Computed values

aqueous cleavage of the Hf-O bond of Hf(OH)3-OY(OH)2(H2O) (a cluster model of doped or mixed HfO2) by acid hydrolysis with H3O⁺, 3 more waters included explicitly, 1 mol dm⁻³ etchant, proceeds by hydrolysis by ωB97M-V/SMD//B3LYP-D4 (remark: this method missed its lab check; the metal has fewer neighbors than in many solids, so may react far more easily than its film; the metal may hold too few waters; ωB97M-V's barriers on metals are below measured ones; forms with a further bridge, which can be much lower, were left out) -> Gibbs energy of activation at 25 °C taken as the largest increase from the reactants or any preceding minimum 53.1 kJ mol⁻¹, log10 of the per-bond transition state theory rate in s⁻¹ at 25 °C in 1 M etchant 3.5
the aqueous cleavage of the Si-O bond of Si(OH)3-OSi(OH)2F (a cluster model of SiO2) by H3PO4, 3 further explicit waters, etchant at 1 mol/L, an alternative to the lowest path found, associative path by PBE0-D3(BJ)/SMD//B3LYP-D4 (remark: this method missed its lab check) -> Gibbs energy of activation at 25 °C taken as the largest increase from the reactants or any preceding minimum 76.1 kJ mol⁻¹
the aqueous cleavage of the Ge-O bond of GeF3-OSi(OH)3 (a cluster model of a silicate of Ge) by OH⁻, 3 further explicit waters, etchant at 1 mol/L, associative path by PBE0-D3(BJ)/SMD//B3LYP-D4 (remark: this method missed its lab check) -> Gibbs energy of activation at 25 °C taken as the largest increase from the reactants or any preceding minimum 40.6 kJ mol⁻¹, log10 of the per-bond transition state theory rate in s⁻¹ at 25 °C in 1 M etchant 5.7
aq. H₂O₂ oxidation of GeH₂(OH)-SeGeH₃ (Ge-Se bond, GeSe cluster model), explicit solvation by 3 extra waters, 1 molar etchant, oxidation in more than one elementary step by PBE0-D3(BJ)/SMD//B3LYP-D4 (remark: this method missed its lab check; B3LYP-D4 and ωB97M-V disagree, so the saddle may be misplaced) -> Gibbs energy of activation at 25 °C taken as the largest increase from the reactants or any preceding minimum 114.1 kJ mol⁻¹, log10 of the per-bond transition state theory rate in s⁻¹ at 25 °C in 1 M etchant -7.2
the aqueous cleavage of the Ge-N bond of GeF3-NHGe(OH)3 (a cluster model of the oxidised surface of a nitride of Ge) by H3PO4, 3 further explicit waters, etchant at 1 mol/L, associative path by r²SCAN-D4/SMD//B3LYP-D4 (remark: this method missed its lab check) -> Gibbs energy of activation at 25 °C taken as the largest increase from the reactants or any preceding minimum 66.3 kJ mol⁻¹, log10 of the per-bond transition state theory rate in s⁻¹ at 25 °C in 1 M etchant 1.2
aqueous cleavage of the Si-O bond of Si(OH)3-OH by water (helped by NH4⁺), microsolvated by 3 extra waters, 1 mol/L etchant, associative route by r²SCAN-D4/SMD//B3LYP-D4 (remark: this method missed its lab check) -> Gibbs energy of activation at 25 °C taken as the largest increase from the reactants or any preceding minimum 75.7 kJ mol⁻¹, log10 of the per-bond transition state theory rate in s⁻¹ at 25 °C in 1 M etchant -0.5
H₃PO₄ attack on a Si(OSiH₃)F₂-OSiH₃ cluster representing SiO₂ with Si–O bond rupture in aqueous medium, microsolvated by 6 extra waters, 1 mol/L etchant, associative route by r²SCAN-D4/SMD//B3LYP-D4 (remark: this method missed its lab check) -> Gibbs energy of activation at 25 °C taken as the largest increase from the reactants or any preceding minimum 62.4 kJ mol⁻¹, log10 of the per-bond transition state theory rate in s⁻¹ at 25 °C in 1 M etchant 1.9
HF attack on a Ge(SiH₃)(OH)₂-SiH₃ cluster representing SiGe with Ge–Si bond rupture in aqueous medium, +1 explicit H2O, [etchant] = 1 M, direct attack, no adduct formed by ωB97M-V/SMD//B3LYP-D4 (remark: this method missed its lab check; ωB97M-V's barriers for Ge and SiGe are far above those from measured etch rates) -> Gibbs energy of activation at 25 °C taken as the largest increase from the reactants or any preceding minimum 192.2 kJ mol⁻¹, log10 of the per-bond transition state theory rate in s⁻¹ at 25 °C in 1 M etchant -20.9, base-10 logarithm of the second-order rate constant per bond in L/(mol·s) from the Eyring equation at 25 °C and infinite dilution -20.9
Si(SiH₃)₂(OH)-H + H2O (aqueous Si–H cleavage, NH₃-assisted, Si cluster model), explicit solvation by 3 further H2O, 1 mol dm⁻³ etchant, associative mechanism as an alternative to the lowest route found by r²SCAN-D4/SMD//B3LYP-D4 (remark: this method missed its lab check) -> Gibbs energy of activation at 25 °C taken as the largest increase from the reactants or any preceding minimum 55.0 kJ mol⁻¹
neutral aqueous hydrolysis of Al(OH)₂(H₂O)–NH₂ (a cluster mimicking AlN) at the Al–N bond, hydrolysis pathway, in pure water, 3 extra water molecules treated explicitly by ωB97M-V/SMD//B3LYP-D4 (remark: this method missed its lab check; the metal has fewer neighbors than in many solids, so may react far more easily than its film; the metal may hold too few waters; ωB97M-V's barriers on metals are below measured ones) -> Gibbs energy of activation at 25 °C taken as the largest increase from the reactants or any preceding minimum 34.3 kJ mol⁻¹, log₁₀(k_TST/s⁻¹) per bond (pure H₂O, 25 °C) 6.8
reaction of Si(OSiH₃)₂(OH)–OH (model compound for SiO₂) with H₃PO₄ and the H₃O⁺ ion that cleaves the Si–O linkage in water, 3 extra explicit H2O, [preassociated etchant] = 1 M, associative mechanism by LC-ωPBE-D3(BJ)/SMD//B3LYP-D4 (remark: this method missed its lab check) -> Gibbs energy of activation at 25 °C taken as the largest increase from the reactants or any preceding minimum 69.2 kJ mol⁻¹, lg(k/s⁻¹) per bond from Eyring theory at 25 °C and c(preassociated etchant) = 1 mol/L 0.7
HF₂⁻-mediated Si–O bond scission in aqueous Si(C₂H₅)(CH₃)₂-OSiH₃ (a molecular model of a silylated oxide or low-dielectric-constant film), microsolvated by 3 extra waters, 1 mol/L etchant, associative route by r²SCAN-D4/SMD//B3LYP-D4 (remark: this method missed its lab check) -> Gibbs energy of activation at 25 °C taken as the largest increase from the reactants or any preceding minimum 89.2 kJ mol⁻¹, log10 of the per-bond transition state theory rate in s⁻¹ at 25 °C in 1 M etchant -2.8
attack of aqueous HF₂⁻ that breaks the Si–Si bond of the Si cluster model SiH₃-SiH₃, microsolvated by 2 extra waters, 1 mol/L etchant, associative route by LC-ωPBE-D3(BJ)/SMD//B3LYP-D4 (remark: this method missed its lab check) -> Gibbs energy of activation at 25 °C taken as the largest increase from the reactants or any preceding minimum 114.5 kJ mol⁻¹, log10 of the per-bond transition state theory rate in s⁻¹ at 25 °C in 1 M etchant -7.3
the aqueous cleavage of the Ge-Ge bond of GeH2(OH)-GeH3 (a cluster model of germanium) by NH2O⁻, 3 further explicit waters, etchant at 1 mol/L, associative path by ωB97M-V/SMD//B3LYP-D4 (remark: this method missed its lab check; ωB97M-V's barriers for Ge and SiGe are far above those from measured etch rates) -> Gibbs energy of activation at 25 °C taken as the largest increase from the reactants or any preceding minimum 75.8 kJ mol⁻¹, log10 of the per-bond transition state theory rate in s⁻¹ at 25 °C in 1 M etchant -0.5, base-10 logarithm of the second-order rate constant per bond in L/(mol·s) from the Eyring equation at 25 °C and infinite dilution -0.5
wet-etch reaction in which liquid water breaks the Ge-Ge bond of germanium modeled as a GeH₂(GeH₃)-GeH₃ cluster, cluster-continuum, 1 added explicit waters, pure H2O, direct pathway without adduct intermediate by LC-ωPBE-D3(BJ)/SMD//B3LYP-D4 (remark: this method missed its lab check; a lower path may exist; ωB97M-V's barriers for Ge and SiGe are far above those from measured etch rates) -> Gibbs energy of activation at 25 °C taken as the largest increase from the reactants or any preceding minimum 209.0 kJ mol⁻¹, log₁₀(k_TST/s⁻¹) per bond (pure H₂O, 25 °C) -23.8
the aqueous cleavage of the Si-N bond of Si(NHSiH3)2(NH2)-NH2 (a cluster model of silicon nitride) by water (helped by H3PO4), 3 further explicit waters, etchant at 1 mol/L, associative path by ωB97M-V/SMD//B3LYP-D4 (remark: this method missed its lab check; another of the molecules may react from a side branch more easily; ωB97M-V's Si-N barriers are far below those from measured etch rates) -> Gibbs energy of activation at 25 °C taken as the largest increase from the reactants or any preceding minimum 50.9 kJ mol⁻¹, log10 of the per-bond transition state theory rate in s⁻¹ at 25 °C in 1 M etchant 3.9
the aqueous cleavage of the Hf-O bond of Hf(OSiH3)2(OH)-OSiH3 (a cluster model of a silicate of Hf) by acid hydrolysis with H3O⁺, 3 further explicit waters, etchant at 1 mol/L, hydrolysis by ωB97M-V/SMD//B3LYP-D4 (remark: this method missed its lab check; the metal has fewer neighbors than in many solids, so may react far more easily than its film; the metal may hold too few waters; ωB97M-V's barriers on metals are below measured ones; forms with a further bridge, which can be much lower, were left out) -> Gibbs energy of activation at 25 °C taken as the largest increase from the reactants or any preceding minimum 56.3 kJ mol⁻¹, log10 of the per-bond transition state theory rate in s⁻¹ at 25 °C in 1 M etchant 2.9
H₃PO₄ attack on an AlCl₂(H₂O)-SbH₂ cluster representing AlSb with Al–Sb bond rupture in aqueous medium, 1 M etchant, 3 more waters treated explicitly, bond from the metal to the incoming group forms first by ωB97M-V/SMD//B3LYP-D4 (remark: this method missed its lab check; the metal has fewer neighbors than in many solids, so may react far more easily than its film; the metal may hold too few waters; ωB97M-V's barriers on metals are below measured ones) -> Gibbs energy of activation at 25 °C taken as the largest increase from the reactants or any preceding minimum 33.2 kJ mol⁻¹, log10 of the per-bond transition state theory rate in s⁻¹ at 25 °C in 1 M etchant 7.0
HF₂⁻-induced splitting of WO₂(OH)-OWO₂OH (WO₃ model cluster) at its W–O bond under aqueous conditions, alternative path (not the lowest found) with the incoming ligand adding to the metal first, 6 extra explicit waters, 1 M etchant by r²SCAN-D4/SMD//B3LYP-D4 (remark: this method missed its lab check; the metal has fewer neighbors than in many solids, so may react far more easily than its film; the metal may hold too few waters; ωB97M-V's barriers on metals are below measured ones; forms with a further bridge, which can be much lower, were left out) -> Gibbs energy of activation at 25 °C taken as the largest increase from the reactants or any preceding minimum 54.8 kJ mol⁻¹
aqueous cleavage of the Si-Si bond of SiF3-SiH2BH3⁻ (a cluster model of boron-doped silicon) by F⁻, explicit solvation by 3 further H2O, 1 mol dm⁻³ etchant, associative mechanism as an alternative to the lowest route found by r²SCAN-D4/SMD//B3LYP-D4 (remark: this method missed its lab check; rough, as a constrained structure stands in for a saddle; continuum solvation is poor at so high a charge) -> Gibbs energy of activation at 25 °C taken as the largest increase from the reactants or any preceding minimum 120.3 kJ mol⁻¹
OH⁻-induced splitting of Ti(OH)₃-OTi(OH)₃ (TiO₂ model cluster) at its Ti–O bond under aqueous conditions, 2 more waters included explicitly, 1 mol dm⁻³ etchant, proceeds by hydrolysis by r²SCAN-D4/SMD//B3LYP-D4 (remark: this method missed its lab check; the metal has fewer neighbors than in many solids, so may react far more easily than its film; the metal may hold too few waters; ωB97M-V's barriers on metals are below measured ones; forms with a further bridge, which can be much lower, were left out) -> Gibbs energy of activation at 25 °C taken as the largest increase from the reactants or any preceding minimum 44.1 kJ mol⁻¹, log10 of the per-bond transition state theory rate in s⁻¹ at 25 °C in 1 M etchant 5.1
oxidation of the Si-Si bond of SiH₂(OH)-SiH₃ (Si cluster model) by peracetic acid(aq) with HF(aq), microsolvated by 3 additional waters, 1 M etchant with its components preassociated, oxidation via a stepwise route by r²SCAN-D4/SMD//B3LYP-D4 (remark: this method missed its lab check) -> Gibbs energy of activation at 25 °C taken as the largest increase from the reactants or any preceding minimum 55.9 kJ mol⁻¹, lg(k/s⁻¹) per bond from Eyring theory at 25 °C and c(preassociated etchant) = 1 mol/L 3.0
the aqueous cleavage of the Sn-O bond of Sn(OH)3-OSn(OH)3 (a cluster model of SnO2) by F⁻, 3 further explicit waters, etchant at 1 mol/L, a path on which the metal first binds the new group by ωB97M-V/C-PCM//B3LYP-D4 (remark: this method missed its lab check; the metal has fewer neighbors than in many solids, so may react far more easily than its film; the metal may hold too few waters; ωB97M-V's barriers on metals are below measured ones; forms with a further bridge, which can be much lower, were left out) -> Gibbs energy of activation at 25 °C taken as the largest increase from the reactants or any preceding minimum 47.4 kJ mol⁻¹, log10 of the per-bond transition state theory rate in s⁻¹ at 25 °C in 1 M etchant 4.5
OH⁻-induced splitting of TiF₃-OTi(OH)₃ (TiO₂ model cluster) at its Ti–O bond under aqueous conditions, 3 more waters included explicitly, 1 mol dm⁻³ etchant, proceeds by hydrolysis by LC-ωPBE-D3(BJ)/SMD//B3LYP-D4 (remark: this method missed its lab check; rough, as its top isn't a saddle; the metal has fewer neighbors than in many solids, so may react far more easily than its film; the metal may hold too few waters; ωB97M-V's barriers on metals are below measured ones; forms with a further bridge, which can be much lower, were left out) -> Gibbs energy of activation at 25 °C taken as the largest increase from the reactants or any preceding minimum 28.7 kJ mol⁻¹, log10 of the per-bond transition state theory rate in s⁻¹ at 25 °C in 1 M etchant 7.8
oxidation of the silicon model compound Si(SiH₃)F₂–H at the Si–H bond with ClO⁻ in water, explicit solvation by 3 extra waters, 1 molar etchant, oxidation in more than one elementary step by r²SCAN-D4/SMD//B3LYP-D4 (remark: this method missed its lab check; only the oxidant's O transfer was searched, and its Cl transfer may be much faster) -> Gibbs energy of activation at 25 °C taken as the largest increase from the reactants or any preceding minimum 46.7 kJ mol⁻¹, log10 of the per-bond transition state theory rate in s⁻¹ at 25 °C in 1 M etchant 4.6
the aqueous cleavage of the Si-N bond of Si(NH2)2(OH)-N(SiH3)2 (a cluster model of silicon nitride) by HF with HCl, 3 further explicit waters, etchant at 1 mol/L, its parts already together, an alternative to the lowest path found, associative path by LC-ωPBE-D3(BJ)/SMD//B3LYP-D4 (remark: this method missed its lab check; ωB97M-V's Si-N barriers are far below those from measured etch rates) -> Gibbs energy of activation at 25 °C taken as the largest increase from the reactants or any preceding minimum 54.5 kJ mol⁻¹
aqueous cleavage of the Si-B bond of SiH2(OH)-BH3⁻ (a cluster model of boron-doped silicon) by HF with H3O⁺, direct mechanism with no adduct intermediate, 3 additional explicit waters, preformed etchant complex at 1 mol/L by ωB97M-V/SMD//B3LYP-D4 (remark: this method missed its lab check) -> Gibbs energy of activation at 25 °C taken as the largest increase from the reactants or any preceding minimum 65.2 kJ mol⁻¹, lg(k/s⁻¹) per bond from Eyring theory at 25 °C and c(preassociated etchant) = 1 mol/L 1.4
HF₂⁻-induced splitting of Si(OH)₂F-OSi(OH)₃ (SiO₂ model cluster) at its Si–O bond under aqueous conditions, no added explicit waters, c(etchant) = 1 mol dm⁻³, via an associative pathway by ωB97M-V/SMD//B3LYP-D4 (remark: this method missed its lab check; with so few waters the barrier may be far off) -> Gibbs energy of activation at 25 °C taken as the largest increase from the reactants or any preceding minimum 37.7 kJ mol⁻¹, log10 of the per-bond transition state theory rate in s⁻¹ at 25 °C in 1 M etchant 6.2, base-10 logarithm of the second-order rate constant per bond in L/(mol·s) from the Eyring equation at 25 °C and infinite dilution 9.1
the aqueous cleavage of the Si-O bond of Si(OH)F2-OSiH3 (a cluster model of SiO2) by OH⁻, 1 further explicit water, etchant at 1 mol/L, associative path by LC-ωPBE-D3(BJ)/SMD//B3LYP-D4 (remark: this method missed its lab check; with so few waters the barrier may be far off) -> Gibbs energy of activation at 25 °C taken as the largest increase from the reactants or any preceding minimum 68.5 kJ mol⁻¹, log10 of the per-bond transition state theory rate in s⁻¹ at 25 °C in 1 M etchant 0.8
the aqueous oxidation of the Ge-Si bond of Ge(SiH3)(OH)2-SiH3 (a cluster model of SiGe) by HO2⁻, 1 further explicit water, etchant at 1 mol/L, an alternative to the lowest path found, multistep oxidation by PBE0-D3(BJ)/SMD//B3LYP-D4 (remark: this method missed its lab check; with so few waters the barrier may be far off; ωB97M-V's barriers for Ge and SiGe are far above those from measured etch rates) -> Gibbs energy of activation at 25 °C taken as the largest increase from the reactants or any preceding minimum 24.0 kJ mol⁻¹
HF-mediated Ge–O bond cleavage in Ge(GeH₃)₃–OGeH₃ in water, a cluster model of germanium's native oxide, microsolvated by 3 extra waters, 1 mol/L etchant, associative route by r²SCAN-D4/SMD//B3LYP-D4 (remark: this method missed its lab check; rough, as its top isn't a saddle) -> Gibbs energy of activation at 25 °C taken as the largest increase from the reactants or any preceding minimum 76.9 kJ mol⁻¹, log10 of the per-bond transition state theory rate in s⁻¹ at 25 °C in 1 M etchant -0.7
Ge-Ge bond cleavage by HF in the germanium cluster model Ge(OH)₂F-GeH₃ in water, microsolvated by 3 extra waters, 1 mol/L etchant, associative route by LC-ωPBE-D3(BJ)/SMD//B3LYP-D4 (remark: this method missed its lab check; ωB97M-V's barriers for Ge and SiGe are far above those from measured etch rates) -> Gibbs energy of activation at 25 °C taken as the largest increase from the reactants or any preceding minimum 190.1 kJ mol⁻¹, log10 of the per-bond transition state theory rate in s⁻¹ at 25 °C in 1 M etchant -20.5